Compound; Case; Method; Remark; Result
wz-GaN:Ca,Si with 16.7% Ca and 16.7% Si as percentages of all cation sites; film orientation (0001), -2% biaxial strain, Ga32Ca8Si8N48 simulation cell, one quasi-random structure; r²SCAN+rVV10; -; "effective coordination number of gallium 3.8; average bond length of Ga 1.930 Å; effective coordination number of calcium 4.0; average bond length of Ca 2.238 Å; effective coordination number of silicon 3.8; average bond length of Si 1.762 Å"
wurtzite Ga0.75Sc0.25N with La on 2.08% of the cation sites; stress-free, one quasi-random Ga35Sc12LaN48 cell; r²SCAN+rVV10; -; "effective coordination number of gallium 4.0; average bond length of Ga 1.958 Å; effective coordination number of scandium 4.0; average bond length of Sc 2.078 Å; effective coordination number of lanthanum 4.0; average bond length of La 2.318 Å"
antipolar orthorhombic (Pbca) ZrO2 with Ga on 3.12% of the cation sites and Ta on 3.12% of the cation sites; stress-free, one quasi-random Zr30GaTaO64 cell; r²SCAN+rVV10; -; "effective coordination number of gallium 5.8; average bond length of Ga 2.049 Å; effective coordination number of zirconium 6.8; average bond length of Zr 2.148 Å; effective coordination number of tantalum 6.7; average bond length of Ta 2.048 Å"
GaN with 33.3% cation-site Y doping in the layered-hexagonal (h-BN-type) phase, layers held planar; Ga32Y16N48 SQS supercell, one configuration, coherent with wurtzite (0001) at +2% biaxial strain; r²SCAN+rVV10; -; "effective coordination number of gallium 3.4; average bond length of Ga 1.936 Å; effective coordination number of yttrium 4.4; average bond length of Y 2.235 Å; effective coordination number of nitrogen 3.1; average bond length of N 1.990 Å"
monoclinic (P21/c) Hf0.5Zr0.5O2 with Y on 3.12% of the cation sites, Ga on 3.12% of the cation sites and compensating vacancies on 1.56% of the O sites; stress-free, one quasi-random Hf15Zr15YGaO63 cell; r²SCAN+rVV10; -; "effective coordination number of gallium 4.6; average bond length of Ga 1.963 Å; effective coordination number of oxygen 3.4; average bond length of O 2.129 Å"
cubic (zinc blende) GaN with compensating V_cation and V_N at 4.17% and 4.17% of their respective sublattices; Ga46N46 periodic cell, no epitaxial constraint, relaxed lattice; r²SCAN+rVV10; -; "effective coordination number of gallium 3.9; average bond length of Ga 1.935 Å; effective coordination number of nitrogen 3.9; average bond length of N 1.936 Å"
anatase TiO2:Ga,V (1 Ga and 1 V at Ti sites, 8-formula-unit cell); most stable of the configurations tested, unstressed P-42m structure; r²SCAN+rVV10; not checked against measurements; "Ga effective coordination number 6; largest Ga displacement magnitude u_max from ideal positions 0.00 Å; average V bond length 1.867 Å; shortest V bond length 1.843 Å; V effective coordination number 5.9; largest V displacement magnitude u_max from ideal positions 0.00 Å"
Ga-doped m-ZrO2 (P21/c), 12.5 cat% Ga, with 3.12% compensating O vacancies; in-plane cell vectors of the polar phase's (111) plane scaled by -2% biaxial strain, own orientation of lowest energy, one special quasi-random Zr28Ga4O62 cell; r²SCAN+rVV10; the monoclinic phase is strongly distorted; "effective coordination number of gallium 4.7; average bond length of Ga 1.923 Å; effective coordination number of zirconium 6.2; average bond length of Zr 2.119 Å; effective coordination number of oxygen 3.1; average bond length of O 2.094 Å"